Calculated properties

When MnY₂Si₂ in C2/m is calculated with r2SCAN, the magnetic moment per atom is 0.00 Bohr magnetons per atom.
We ran the Boltzmann equation for a metal (on r²SCAN's electron-phonon coupling, with PBEsol's spin-orbit correction) on RaTa7O9 in P4/mmm and found that its r2SCAN electron mean free path at room temperature, including any spin-orbit correction is 8.8 nm, its phonon-limited electrical resistivity at room temperature is 39.71 μΩ-cm, its line resistivity at 8 nm linewidth and 300 K (square cross-section, r2SCAN with any spin-orbit coupling correction) is 52.1 μΩ-cm, its Drude momentum relaxation time of electrons at room temperature in r2SCAN, with any spin-orbit coupling correction included is 15.9 fs, its ρ_max/ρ_min over directions (r2SCAN, SOC-corrected where applicable) is 11.92 and its phonon-limited resistivity at room temperature along the most conductive direction (r2SCAN, with any spin-orbit correction) is 27.58 μΩ-cm.
When zinc-blende beryllium polonide (temperature: 300, mass of: Be, mass: 1.0) is calculated with Boltzmann equation in r²SCAN, with Be's mass set to 1, the relative coherence contribution to the lattice thermal conductivity at room temperature (BTE, r2SCAN, one element's mass changed) is 0.11 %, the r2SCAN BTE 4ph share of heat-carrying phonon scattering at room temperature with mass substitution on one element is 14.3 %, the mean free path above which phonons carry half of the heat at room temperature (Boltzmann transport equation, r²SCAN, altered mass for one element) is 565.9 nm, the κ_L along a at room temperature (BTE, r2SCAN, one element's mass modified) is 164.28 W/m-K, the b-direction κ_ph at room temperature from the Peierls–Boltzmann equation at the r²SCAN level, with one element assigned a different atomic mass is 164.28 W/m-K and the κ_L along c at room temperature (r2SCAN BTE, mass of one atomic species changed) is 164.28 W/m-K.
When InMg₂N in P6₃/mmc is calculated with Boltzmann equation in r²SCAN (remark: without scattering by electrons; metallic, and in good metals electrons carry most of the heat; the lattice part leaves out scattering by electrons, so may be too high), the electronic part of the thermal conductivity (WF law, r2SCAN, 300 K) is 18.00 W/m-K, the κ_L anisotropy (max/min) at room temperature from the r²SCAN phonon BTE is 4.85, the minimum over directions of the lattice thermal conductivity κ_l at room temperature from r2SCAN Boltzmann transport is 1.85 W/m-K and the orientationally averaged κ_lat at room temperature from r2SCAN is 6.6 W/m-K.